Compound; Space group; System; Functional; Remark; Result
β-Si3N4(0001) with 6.0 NH2/nm² and 6.0 NH/nm²; -; "band of the antisymmetric deformation of CH3 bonded to C (mixed with the scissor of CH2 bonded to C and N; 2 modes per cell) at the reacting site after the step N-Hf(NH2)(NEtMe)2* + NH3 → N-Hf(NH2)2(NEtMe)* + HNEtMe (earlier: Hf(NEtMe)4 binds at N-H and loses NEtMe as HNEtMe, then NH3 replaces the grafted group's NEtMe with NH2, releasing HNEtMe), supercell cross-section 1.5 nm²"; PBEsol; "such values missed their lab check in r2SCAN+rVV10; the product may have lower forms"; harmonic band position averaged over modes with intensities as weights 1420 cm^-1
TiO2:Dy,F (rutile, 1 Dy_Ti + 1 F_O in 16 f.u.); -; minimum-energy configuration among those examined, no residual stress, sp. gr. Cm, rutile parent-cell axes (a ≤ b); PBEsol; "the same calculation in PBEsol on the r2SCAN+rVV10 structure missed its lab check; the rutile cell can't hold a distortion that may lower it"; "high-frequency dielectric constant along a 6.62; ion-clamped dielectric constant along b 6.59; high-frequency relative permittivity parallel to the c axis 7.89"
[Pb(C2O4)2(H2O)]²⁻(aq); -; "square pyramidal, singlet, ligand bound by 4 carboxyl O; ligand, in any protonation state: oxalate"; ωB97M-V/SMD//B3LYP-D4 with 12 explicit outer waters; -; total charge on the outer waters from IAO population analysis -0.51 e
bixbyite indium sesquioxide; Ia-3, No. 206; substitutional As impurity at the O site, q = +3, As relaxed into a vacancy–As_i-like complex, phonon–electron scattering omitted, n_def = 1 × 10^20 cm^-3; HSE06 (partly with r2SCAN force constants) + T-matrix and Boltzmann transport; "the same calculation in r2SCAN missed its lab check on dopants that give free carriers; the defect's scattering is probably a little low"; "kL (T = 200 K) 9.88 W/mK; kL (T = 400 K) 5.88 W/mK; kL (T = 600 K) 4.48 W/mK"
diamond (Fd-3m) with B on 3.12% of the C sites (5.5×10²¹ cm⁻³); -; periodic array of neutral dopants, at the undoped r2SCAN lattice, no spin-orbit coupling; LAK on r2SCAN geometries; not checked against measurements; Fermi level position below the valence band maximum of the undoped host at the same hole concentration with a jellium background 0.832 eV
an O vacancy near the interface of ZrO2/SiO2 on Si(001); -; 0.1 Å into the amorphous ZrO2 from interface 3, the second interface of SiO2 with ZrO2, at a site bonded to 1 Si + 2 Zr; HSE06; one site in one model; "total spin magnetization in charge state +2 0.00 μB; shortest Zr···Zr separation across the vacancy, charge state +2 3.39 Å"
rhombohedral LaAlO3; R-3c; Sr on La's site next to Sr on La's site, in its lowest form at each charge; DD-r2SCAN; "rough, as the host's stress is far from linear; depends on the cell's size; not checked against measurements"; "minimum principal component of the elastic dipole tensor for q = 0 (positive = expansive) -4.6 eV; median of the three elastic dipole tensor eigenvalues for the defect with charge 0 (positive when the crystal tends to expand) 9.7 eV; highest principal component of the elastic dipole tensor, P_max (charge state 0, positive for expansion of the host) 16.0 eV"
amorphous In-Ga-Zn oxide (In:Ga:Zn = 1:4:1); -; "Zn atom (bonded to 4 O; to 5 O without the defect; 2.89 Å from the defect) at interstitial H (charge -1; as a hydroxyl; nearest metals Ga at 2.5 Å, Ga at 2.5 Å, Ga at 2.7 Å, Ga at 2.9 Å and Zn at 2.9 Å)"; r2SCAN; "not checked against measurements; a learned potential made the glass; metals trap two of the electrons, and in HSE06 such forms are almost never as stable as charge +1; includes a lasting rearrangement of the glass; without the cell's charged background, about 0.2 eV higher per unit of positive charge; with the core hole its sign may differ"; "initial-state zinc 1s core-electron binding energy minus its mean value in the film without defects 0.29 eV; ΔEB(Zn 1s, initial state) with respect to the same site in the defect-free cell -0.01 eV"
ML TiOBr2 (structure type: NbOI2); -; paraelectric reference structure, own optimized lattice constants; r2SCAN; not checked against measurements; ΔE relative to the polar phase 113.66 meV per 8-atom cell
amorphous gallium-zinc oxide (1:1 Ga:Zn); -; "O atom (bonded to 1 Ga and 2 Zn; 3.13 Å from the defect) at interstitial H (charge -1; as H on metal; nearest metals Ga at 1.6 Å, Zn at 2.2 Å, Ga at 2.5 Å, Zn at 2.9 Å and Zn at 3.0 Å)"; r2SCAN; "such values missed their lab check; a learned potential made the glass; usually not the lowest form at this charge"; "¹⁷O quadrupolar coupling constant C_Q 4.69 MHz; quadrupolar asymmetry 0.06"
the gas-phase dissociative electron attachment e⁻ + ScH(iPr)2 → ScH(iPr)⁻ + iPr; -; -; PBE0-D3(BJ)//ωB97X-D3(BJ); not checked against measurements; 0 K thermochemical limit for the reaction 1.96 eV
bare AlN(10-10) surface; -; reaction H2 → H* + H* (dissociative adsorption), periodic surface cell, 0.93 nm²; RPBE//r2SCAN+rVV10; r2SCAN+rVV10 missed its lab check on barriers; "barrier height referenced to the adsorbed state 0.05 eV; transition-state energy relative to the separated reactants -0.01 eV; reverse barrier 1.09 eV"